1. tetragonal MgGa2Al2 (space group I4/mmm), neutral Mg monovacancy, pure-element reservoirs, 45-atom supercell: r2SCAN energy of formation 0.51 eV
2. r-BN, neutral H at an interstitial site, supercell size: 50 atoms, chemical potential limit: B-rich: rVV10 energy of formation 3.22 eV
3. orthorhombic ZnSnO3 (space group Pnc2), neutral Sn-on-Zn antisite, pure-element reservoirs, 40-atom supercell: SCAN (remark: doubtful: it includes the strain energy of another functional's geometry) energy of formation 2.06 eV
4. tetragonal Mg2AuAg (space group P4/mmm), neutral Au-on-Ag antisite, pure-element reservoirs, 32-atom supercell: HSE06 (remark: doubtful: it includes the strain energy of another functional's geometry) energy of formation -0.75 eV
5. hexagonal LuFe4B (space group P6/mmm), neutral Lu-on-Fe antisite (12-fold site), pure-element reservoirs, 36-atom supercell: r2SCAN energy of formation 2.67 eV
6. orthorhombic Hf2Zn3In (space group Fmmm), neutral In-on-Hf antisite (next to 2 Hf, 2 In and 10 Zn), pure-element reservoirs, 36-atom supercell: r2SCAN+rVV10+SOC (remark: doubtful: it includes the strain energy of another functional's geometry) energy of formation 1.28 eV
7. rhombohedral Al4HfZr2C6 (space group R3m), neutral C monovacancy (site 1 of 6), pure-element reservoirs, 52-atom supercell: PBEsol (remark: doubtful) energy of formation 0.08 eV
8. Cu6MnWSe8 (space group P-4m2), neutral Se vacancy (next to 3 Cu and 1 Mn), 32-atom cell, from the pure elements: MACE-MPA-0 (machine-learned potential) energy of formation 1.67 eV
9. trigonal Rb3NaRu2O8 (space group P-3m1), neutral Rb self-interstitial, pure-element reservoirs, 28-atom supercell: HSE06 (remark: doubtful: it includes the strain energy of another functional's geometry) energy of formation 2.44 eV
10. cubic Ni4CuIn (space group F-43m), neutral O at an interstitial site, pure-element reservoirs, 24-atom supercell: HSE06 (remark: not the ground state; doubtful: it includes the strain energy of another functional's geometry) energy of formation -0.22 eV
11. tetragonal CaMo2Ge2C (space group P4/mmm), neutral Mo monovacancy, pure-element reservoirs, 24-atom supercell: PBEsol energy of formation 2.90 eV
12. NaBa3SbO6 (space group R-3c), neutral Ba vacancy, 44-atom cell, from the pure elements: PBEsol energy of formation 8.37 eV
13. orthorhombic Ga3Al3PAs5 (space group Pmm2), neutral Ga monovacancy (next to 3 As and 1 P), pure-element reservoirs, 24-atom supercell: SOGGA (remark: doubtful: it includes the strain energy of another functional's geometry) energy of formation 3.64 eV
14. tetragonal ordered In0.4Ga0.6P (space group I-4m2), neutral In monovacancy, pure-element reservoirs, 30-atom supercell: HSE06 (remark: doubtful: it includes the strain energy of another functional's geometry) energy of formation 4.87 eV
15. NaLiPo (space group P4/nmm), neutral Po vacancy, 24-atom cell, from the pure elements: r2SCAN+SOC (remark: doubtful: it includes the strain energy of another functional's geometry) energy of formation 3.55 eV
16. trigonal K2IrF6 (space group P-3m1), neutral H at an interstitial site, pure-element reservoirs, 27-atom supercell: r2SCAN energy of formation -0.21 eV